## wurtzite AlN [P63mc], Mo on Al's site, charge +1, spin 1, about C3v symmetry, nucleus: Al with 4 N at 1.89 to 1.91 Å, 3.22 Å from the atom with the most spin, mean of 3 alike
DFT-HSE06 results
remark: the isotropic part lacks core polarization
smallest-magnitude principal component of A(²⁷Al): 6.64 MHz
principal ²⁷Al hyperfine coupling of second-largest magnitude: 6.91 MHz
aluminum-27 A-tensor principal value with the largest magnitude: 9.67 MHz